{"formula": "low-density non-crystalline InGaZnO4 (mass density 5.24 g/cm³)", "case": "Ga atom (neighbours O at 1.85, 1.86, 1.88 and 1.91 Å; nearest metal Ga at 3.00 Å; 4.52 Å from the defect) at an O vacancy (charge +1; the missing O was bonded to 2 Ga and 1 Zn; nearest metals Ga at 1.6 Å, Ga at 1.8 Å, Zn at 2.0 Å, Zn at 3.1 Å and Ga at 3.7 Å)", "xc": "HSE06 on r2SCAN geometries", "remark": "a learned potential made the glass; this form is never the stable one in HSE06", "site-projected s spin magnetisation (PAW sphere) [electrons]": 0.003, "p component of the local spin magnetization in the PAW sphere [electrons]": 0.004, "local d spin magnetization in the PAW sphere [electrons]": 0.002}